DFT results

We ran PET-OMat-S (machine-learned potential) on orthorhombic CrMnSb₂O₈ (Cmmm) (remark: not the ground state) and found that its volume is 11.5 Å3/atom.